| compound | symmetry | system | functional | remark | result |
|---|---|---|---|---|---|
| solid Fe(C9H14P)(C5H5) (C9H14P has SMILES CC(C)(C)[PH+]=C1C=CC=C1) | - | molecular P212121 phase with a 4-formula-unit primitive cell | PBE0-D4//rev-vdW-DF2 | the same calculation in rev-vdW-DF2 missed its lab check on differences between like compounds; melting and decomposition are ignored; this method overstates metal-organics' vapor pressures, on average over tenfold | decadic logarithm of the saturation pressure p_sat in Pa at 25 °C 1.0; decadic logarithm of the saturation pressure p_sat in Pa at 50 °C 2.2; decadic logarithm of the saturation pressure p_sat in Pa at 100 °C 4.2; decadic logarithm of the saturation pressure p_sat in Pa at 150 °C 5.6; sublimation point at 1 Torr 321 K |
| Ti3SiC2 | P63/mmc | Ir on C's site | RPBE on r2SCAN geometries | not checked against measurements | heat of solution of iridium (references: bulk Ir, diamond-phase carbon) 4.94 eV |
| indium zinc oxide (amorphous, 2 In per 1 Zn) | - | O atom (of a hydroxyl; neighbours Zn at 2.06 Å (which has 4 O), In at 2.23 Å (6 O), In at 2.31 Å (6 O); H at 0.980 Å; 0.98 Å from the defect) at interstitial H (charge +1; as a hydroxyl; nearest metals In at 2.6 Å, Zn at 2.6 Å, In at 2.7 Å, In at 3.1 Å and In at 3.2 Å) | LAK with a full core hole on r2SCAN geometries | such values missed their lab check; a learned potential made the glass; includes a lasting rearrangement of the glass | O K-edge absorption onset shift relative to the same atom without the defect 1.81 eV; O K-edge XAS centroid shift vs. the same atom in the defect-free structure 1.17 eV |
| Ta3N5 | Cmcm | Mn on Ta's site, on the 8f site with 6 N neighbours at a mean 2.09 Å | r2SCAN with HSE06 band edges | a lower state may be missing; less sure for a partly filled d or f shell; this method missed its lab check | (-1/-2) level relative to the valence band maximum 1.78 eV; (-1/-2) level's depth below the conduction band minimum 0.49 eV |